First-principles data

crystal & case & theory & remark & result \\
\hline
the aqueous equilibrium [Ce(SO4)(H2O)7]²⁺ + SO4²⁻ ⇌ [Ce(SO4)2(H2O)5] + 2 H2O & ligand, in any protonation state: sulfate & r²SCAN-D4/SMD//B3LYP-D4 with no outer waters & the same calculation in ωB97M-V/SMD missed its lab check; the method's mean absolute error on like measurements is 10.1 log units & log₁₀ K$_{bind}$ (25 °C) 18.6 \\
a 5-atom Mg cluster on bare β-Si3N4(0001) & lowest form found, unreacted with the surface & r²SCAN+rVV10 & this method missed its lab check; an atom lies within the surface; the intact adatom is only metastable; the surface is metastable, as it has a lower form; the flat form isn't level & energy required to detach a single atom from the cluster onto the bare surface as an isolated adatom -1.24 eV \\
clean niobium (110) surface & reaction NH3 → NH2* + H* (dissociative adsorption), A = 1.23 nm² per surface cell & rev-vdW-DF2//r²SCAN+rVV10 & not checked against measurements & ΔE$_{ads}$ before reaction (negative if bound) -0.98 eV; ΔE$_{rxn}$ from the separated reactants to the product -2.23 eV \\
bare (110) surface of InAs & band of the symmetric C-H stretch of CH3 bonded to Si (3 modes per cell) at the reacting site after the step SiMe3(NMe2) → SiMe3* + NMe2*, in-plane cell area of 1.6 nm² & DFT-PBEsol & the product may have lower forms & harmonic band position averaged over modes with intensities as weights 2914 cm^-1 \\